Compound; System; Method; Remark; Incorporation energy (negative if favourable) [eV]
clean Si(001)-2×1, strained by +3.0% in its plane; reaction Pb (adatom) + Si (top layer) → Pb (top layer) + Si (adatom) (incorporation of an adatom), 2.51 nm² cell; RPBE//r²SCAN+rVV10; not checked against measurements; 0.41